formula & space group & system & theory & result \\
\hline
Sc3ZrH4S2 & P3m1 & (01-11) surface & DFT (PBEsol) & surface energy σ 1.20 J/m^2 \\
ScZr4AlSi2N & #12 & - & DFT (PBEsol) & D_calc 5.51 g/cc; signed distance to the hull of all other phases (positive above) 87 meV per atom; density of states at the Fermi level 0.59 per eV per atom \\
CdMnO2 & #166 & - & r²SCAN+U & formation energy from the elements -1.63 eV atom⁻¹ \\
Hf4CN3 & #166 & - & DFT (r2SCAN) & hyperbolic bandwidth 0.00 eV; CIE 1976 a,b chroma 46; L* colour parameter 92; redness (a*) -7; yellowness (b*) 45; minimum plasma frequency over polarization directions 6.33 eV \\